* PdRu on amorphous HfSiO4: r2SCAN with HSE06 band edges (remark: a learned potential made the glass; doubtful) barrier height ΦBp 3.959 eV
* hexagonal PtSb(10-10) on a rhombohedral YOF(0001) substrate: r2SCAN+rVV10 (remark: this method failed a lab check: work of separation) work per unit area to separate the interface into two free surfaces 0.30 J/m^2
* Rh2P contact on ZnO(000-1): r2SCAN with HSE06 band edges (remark: this method failed its lab check) barrier height ΦBn 0.81 eV, barrier height ΦBp 1.69 eV
* cubic Si(100) on an orthorhombic PbBr2(001) substrate: r2SCAN+rVV10 work per unit area to separate the interface into two free surfaces 0.70 J/m^2, shortest nearest-neighbor distance across the interface 2.34 Å, interface dipole potential 0.87 eV
* tetragonal TaO2(100) on a hexagonal MoSe2(0001) substrate: r2SCAN+rVV10 (remark: this method failed a lab check: work of separation) work per unit area to separate the interface into two free surfaces 0.29 J/m^2
* P41212 SiO2(100) on P63/mmc Ru(10-11): r2SCAN+rVV10 (remark: an idealized interface; this method failed its lab check) relaxed-ion inverse interface capacitance -1.8 m²/F, additional equivalent oxide thickness (EOT) including ionic relaxation -0.6 Å
* Er3Si5 contact on AlP(001): r²SCAN interfacial energy 0.14 J/m^2
* PdBi2 contact on Si(111): r²SCAN interfacial energy 0.44 J/m^2
* amorphous SiO2/largely crystalline HfO2 stack with an Al–Ba oxide layer, 75% Al and 25% Ba: r²SCAN (remark: a learned potential made the glass) ΔVt -0.430 V, thickness gain 2.224 Å, (E − E_crystalline oxide) per cation -0.260 eV
* tetragonal TiAl(001) on a trigonal Mg3Nb6O11(01-12) substrate: r2SCAN+rVV10 (remark: this method failed a lab check: work of separation) work per unit area to separate the interface into two free surfaces 3.29 J/m^2
* tetragonal AlInAs2(100) [zincblende (110)]/tetragonal InGaP2(112) [zincblende (110)] heterostructure, fit 4: r2SCAN+rVV10 with HSE06 band edges (remark: not checked against measurements) barrier height for holes going from AlInAs2 to InGaP2 0.30 eV, barrier height for electrons going from InGaP2 to AlInAs2 -0.08 eV
* orthorhombic OsSb2(101) on a cubic BeS(100) substrate: r2SCAN+rVV10 work per unit area to separate the interface into two free surfaces 0.95 J/m^2, shortest nearest-neighbor distance across the interface 2.20 Å, interface dipole potential 0.16 eV